orthorhombic Pb₄MgSe₄Te (Imm2), keeping the Hg₄MgSe₄Te lattice | DFT (PBEsol) (remark: without LO-TO splitting) | maximum zone-center phonon frequency (no LO-TO splitting): 438 1/cm